Calculated properties

| Crystal | Space group | System | Functional | Remark | Surface energy σ [J m⁻²] |
|---|---|---|---|---|---|
| Ta4Pd | Fmmm | (001) surface, 11.1 Å film | rev-vdW-DF2 | doubtful: it includes the strain energy of another functional's geometry | 2.66 |
| Ti3Ta2Ru4Co | P4mm | (110) surface, slab thickness = 4.3 Å | r2SCAN meta-GGA | - | 2.30 |